Calculated properties

According to r2SCAN, Mn$_2$FeAl [Pmm2] has a mean Bader charge (Mn) of -0.03 e, a mean Bader charge (Fe) of -0.97 e and a mean Bader charge (Al) of 1.04 e.
According to r2SCAN, NbFe$_4$Si$_2$ [P4$_2$/mnm] has a mean Bader charge (Nb) of 1.21 e, a mean Bader charge (Fe) of -0.03 e and a mean Bader charge (Si) of -0.55 e.
According to r2SCAN, K$_2$BiNpO$_6$ [Fm-3m] has a volume of 16.2 Å³/atom.
At the r2SCAN level, BeSnP$_2$ [I-42d] shows an elastic constant (C11) of 133 GPa, an elastic constant (C12) of 53.4 GPa, an elastic constant (C13) of 51.4 GPa, an elastic constant (C33) of 133 GPa, an elastic constant (C44) of 67.3 GPa and an elastic constant (C66) of 69.4 GPa.